Computed values

TiIr3O8 in Immm by r2SCAN => calculated energy gap 0.0 eV